Calculated properties

* TaNbC2 (space group P-6m2), (0001)-plane biaxial strain: +1.5%: PBE (0001) out-of-plane strain -0.561 %